First-principles data

Si(100)-(2×1), with one Cl on each dimer atom, etch step (*Si)SiCl3 + *Si-Cl → *Si-*Si + SiCl4(g) (SiCl4 leaving, with a neighbour's Cl; once the site has reacted with 2 Cl2), 1.18 nm² cell | transition-state theory on rev-vdW-DF2//r2SCAN+rVV10 (remark: r2SCAN+rVV10 missed its lab check on barriers; includes the strain of a crowded layer) | lg(k/s⁻¹) for passage over the barrier at 25 °C: 8.4 | lg(k/s⁻¹) for passage over the barrier at 250 °C: 10.7 | lg(k/s⁻¹) for passage over the barrier at 600 °C: 11.9
wurtzite-type Al0.67Sc0.33N with boron substituted on 8.33% of the cation sites, (0001) layer biaxially strained by -3%, one Al28Sc16B4N48 quasirandom cell, no configurational averaging | r2SCAN+rVV10 | effective number of nearest neighbors of N: 3.1 | mean bond length at N sites: 1.823 Å
CsCl-type ScPt, r2SCAN-relaxed structure | PBEsol (remark: the lattice has imaginary phonons at 295 K in one or more functionals) | mean Fermi velocity v_F: 7.78 ×10⁵ m/s
the gas-phase reaction [InMe2(NMe2)]2 → 2 InMe2(NMe2) | ωB97M(2)//PBE0-D3(BJ) (remark: not checked against measurements) | ΔH_diss(298 K): 207.6 kJ mol⁻¹